Calculated properties

When AlIn3P3Sb in Pm (+2.4% [100] uniaxial strain) is calculated with r2SCAN, the computed energy band gap is 0.44 eV.

When TaNiSi in F-43m (-1% equibiaxial strain in (001)) is calculated with MACE-MPA-0 (machine-learned potential), the lowest optical-branch frequency at the BZ center (negative for an imaginary mode) is 191.3 cm^-1.